First-principles data

formula  space group  system  functional  remark  result
Zn2Cu2Au2Pd(001) slab  C2/m, #12  6.3 Å film  GGA-PBEsol  -  work function Φ 4.80 eV
Ta5B2Si  Fmmm  Ge substituting for Si, 1 in 4  r²SCAN+D3(BJ)-ATM+SOC  -  DOS within ~0.4 eV of EF 0.314 states/eV per atom
Mo5W2  I4/mmm, #139  neutral vacancy on the molybdenum sublattice (next to 4 Mo and 4 W), 35-atom cell, W-rich  r²SCAN  -  formation energy 3.42 eV
AlPd6Ba2B  C2/m, #12  neutral vacancy on the barium sublattice, 30-atom cell  r²SCAN  -  DOS within ~0.4 eV of EF 0.346 states/eV per atom
RaB2PbO6  R-3, #148  neutral copper interstitial defect, 30-atom cell  HSE  doubtful  computed largest eigenvalue gap in the neighborhood of the Fermi level 2.199 eV
Zn5Pd(010) slab  Cmmm, #65  5.8 Å film  N12  doubtful: it includes the strain energy of another functional's geometry  E_surf 1.22 J/m^2
Cu2Ni3Ru(11-20) slab  P3m1, #156  5.1 Å film  HISS  -  computed band gap 0.00 eV
La5PAs4(010) slab  Immm, #71  9.1 Å film  GGA-PBEsol  -  DOS within ~0.2 eV of EF 0.050 states/eV per atom